DFT results

DFT-r2SCAN gives the Zr-Mn-Ni compound ZrMnNi4 (F-43m) an interband contribution to ε2 at 0.5 eV of 59, an interband contribution to ε2 at 0.75 eV of 59, an interband contribution to ε2 at 1 eV of 58, an interband contribution to ε2 at 1.25 eV of 51, an interband contribution to ε2 at 1.5 eV of 49 and an interband contribution to ε2 at 2 eV of 21.
DFT-r2SCAN predicts that AgF5Te (C2/c) has a number of electrons in occupied 4d states per Ag atom of 9.9, an occupied Ag 4d band center relative to the valence band maximum of -1.27 eV, a number of electrons in occupied 5s states per Te atom of 1.8, an occupied Te 5s band center relative to the valence band maximum of -9.04 eV, a number of electrons in occupied 5p states per Te atom of 1.3 and an occupied Te 5p band center relative to the valence band maximum of -6.94 eV.
DFT-HSE06 predicts that TaVCo2Sn2 (Pm) has a calculated energy band gap of 1.30 eV.
DFT-r2SCAN predicts that the Pr-Cu-Ga compound PrCuGa3 (I4mm) has a G-modulus of 50.5 GPa, an elastic modulus of 128 GPa, a Poisson coefficient of 0.26, a mass per unit volume of 7.39 g/cm³, a B of 89.8 GPa and an A^U of 0.33.
r2SCAN shifted to the HSE06 gap gives cesium rhodium sulfide (CsRh3S5) (C2/m) a long-wavelength refractive index of 3.46, a high-frequency dielectric constant of 12.0, a RI at 589 nm of 4.73, a long-wavelength refractive-index anisotropy of 0.320, a refractive-index anisotropy at 589 nm of 1.121 and a direct absorption onset at α = 1 μm⁻¹ of 1.55 eV.
DFT-r2SCAN predicts that calcium lanthanum plutonium nitride (CaLaPuN3) (P21/m) has an E_form of -1.45 eV/atom.
r2SCAN+rVV10 shifted to the HSE06 gap gives Br2CeCl6 (C2/c) a n(589 nm) for E ⊥ bc of 1.93, a refractive index nb at 589 nm of 2.27 and a n (E ∥ c, λ = 589 nm) of 2.34.
DFT-r2SCAN gives the Sr-Au-Sn-Bi compound Sr2Au4Sn3Bi (P-4m2) a number of electrons in occupied 5d states per Au atom of 9.7, an occupied Au 5d band centre relative to EF of -4.88 eV, a number of electrons in occupied 5s states per Sn atom of 1.7, an occupied Sn 5s band centre relative to EF of -7.41 eV, a number of electrons in occupied 5p states per Sn atom of 3.2 and an occupied Sn 5p band centre relative to EF of -2.93 eV.
r2SCAN+rVV10 predicts that Al3ITe3 (Pnma) has a stiffness coefficient c44 of 8.8 GPa, a stiffness coefficient c55 of 10.0 GPa and a stiffness coefficient c66 of 9.3 GPa.
DFT-r2SCAN gives the Sc-V-Fe compound Sc2VFe3 (P63/mmc) (remark: metallic, and in good metals electrons carry most of the heat) a B/G ratio of 1.77, a longitudinal acoustic velocity of 5.55 km/s, a S-wave velocity VS of 3.15 km/s, a mean sound speed of 3.51 km/s, a Debye temperature of 421 K and a minimum lattice thermal conductivity of 1.1 W/m-K.
DFT-r2SCAN predicts that the La-Y-In compound La5YIn6 (Immm) has an E_form of -0.64 eV/atom.
r2SCAN+rVV10 shifted to the HSE06 gap predicts that SbPS4 (C2221) has a long-wavelength refractive index of 2.64, a high-frequency dielectric constant of 6.98, a RI at 589 nm of 2.89, a long-wavelength refractive-index anisotropy of 0.207, a refractive-index anisotropy at 589 nm of 0.259 and a Vd of 7.7.